Simulation summary

compound  case  theory  remark  work function with the adsorbate [eV]
bare (010) surface of NiSi (space group Pnma, b < a and b < c)  reacted F2 (split into 2 × F (on Si)), θ = 0.89 nm⁻²  r2SCAN on r2SCAN+rVV10 geometries  the thin slab distorts; the surface is metastable, as it has a lower form; other products may be lower  5.12
bare (110)-oriented molybdenum surface  reacted C2H4 (split into C2H2 (on Mo) and 2 × H (on Mo)), θ = 0.89 nm⁻²  r2SCAN on r2SCAN+rVV10 geometries  other products may be lower  4.34
H/Ru(0001) (1 ML, fcc hollow)  reacted SiMe2(NMe2)2 (turned into C6H19N2Si (with H from the slab, with no bond to the surface)), θ = 0.99 nm⁻²  r2SCAN on r2SCAN+rVV10 geometries  other products may be lower  2.41
Ir(111), with a quarter layer of O in fcc hollows (2×2)  intact adsorbed Ta(NMe2)5, coverage 0.98 per nm²  r2SCAN on r2SCAN+rVV10 geometries  at best metastable, as a reacted form is lower  3.63
pristine CoSi₂(111) terminated by a complete Si–Co–Si triple layer  intact adsorbed ZrCl4, θ = 0.91 nm⁻²  r2SCAN on r2SCAN+rVV10 geometries  at best metastable, as a reacted form is lower  5.44
bare (110) face of RuAl  reacted SiMeCl3 (split into CH3Si (on Al and Ru) and 3 × Cl (on Al and Ru)), θ = 1.00 nm⁻²  r2SCAN on r2SCAN+rVV10 geometries  other products may be lower  4.35
bare (110) face of NiAl  reacted SiHCl3 (split into Cl2HSi (on Ni) and Cl (on Al and Ni)), θ = 1.08 nm⁻²  r2SCAN on r2SCAN+rVV10 geometries  other products may be lower  4.86
bare (100) face of TiN  intact adsorbed EtCOOH, θ = 0.86 nm⁻²  r2SCAN on r2SCAN+rVV10 geometries  at best metastable, as a reacted form is lower  2.34